Si2GeO6 in C2; GGA-PBEsol; energy of mixing ΔE_mix (reference states: SiO2 and GeO2, both in space group P3221) 10.22 meV/atom
Zr2NbPt9 in P4/mmm, Fe substituting for Pt (site 2 of 4), 1 in 18; r²SCAN (remark: doubtful: the average over energy may be far from the value at the Fermi level itself, and can even change the other way); electronic DOS in a window of about ±0.4 eV centered on the Fermi energy 0.412 states/eV per atom
NbPd in C2/m, (1 0 0)-oriented surface, 4.5 Å thick; MS1 (remark: doubtful: it includes the strain energy of another functional's geometry); surface energy 1.9 J/m^2
AlCl3 (aluminum chloride), Zn dopant on an Al site (ZnAl) in a sheet, substituted fraction x = 1/8; r²SCAN+rVV10; total magnetization of the cell 1 μ_B; maximum site-projected spin moment 0.092 μ_B
Y6In2O in Fm-3m; LDA; electronic DOS in a window of about ±0.4 eV centered on the Fermi energy 0.884 states/eV per atom
LiSnBr3 in P2_1/m, (0 1 0)-oriented surface, 6.5 Å thick; MS2; ionization energy 6.0 eV
CaAuCuGe2 in I-4m2; HSE06; electronic DOS in a window of about ±0.2 eV centered on the Fermi energy 0.257 states/eV per atom
A15 Nb3In, Zr dopant on a Nb site (ZrNb), substituted fraction x = 1/24; HSE06 (remark: doubtful: it includes the strain energy of another functional's geometry); energy of substitution -0.4 eV
SrZn2Al6 in P4/mmm, La dopant on a Sr site (LaSr), substituted fraction x = 1/4; HSE06 (remark: doubtful: it includes the strain energy of another functional's geometry); energy of substitution -0.8 eV
MnCoNiSe3 in P2_1/m; rVV10 (remark: doubtful); compression modulus 38 GPa
SrCo2Al9 in P6/mmm, Ni dopant on a Co site (NiCo), substituted fraction x = 1/4; r²SCAN; a 7.838 Å; lattice constant c 3.916 Å; mean dopant-site bond length (CN = 9) 2.462 Å; relative variation of the volume per atom 0.112 %
SnGe3S2Se2 in R3m; PET-OMat-S (machine-learned potential) (remark: without LO-TO splitting); maximum zone-center phonon frequency (no LO-TO splitting) 260 cm^-1